DFT (r2SCAN) gives an O atom (of a hydroxyl; neighbours Zn at 2.02 Å (which has 5 O), Zn at 2.14 Å (4 O), In at 2.40 Å (6 O); H at 0.989 Å; 0.99 Å from the defect) at interstitial H (charge -1; as a hydroxyl; nearest metals Zn at 2.4 Å, Zn at 2.4 Å, Zn at 2.5 Å, In at 2.7 Å and Ga at 2.8 Å) in am-InGaZnO4 (remark: not checked against measurements; a learned potential made the glass; metals trap two of the electrons, and in HSE06 such forms are almost never as stable as charge +1; includes a lasting rearrangement of the glass; without the cell's charged background, about 0.2 eV higher per unit of positive charge; with the core hole its sign may differ) an initial-state O 1s binding-energy shift (relative to its element's mean in the defect-free film) of 0.42 eV and an initial-state O 1s binding-energy shift (relative to the same atom without the defect) of 0.91 eV.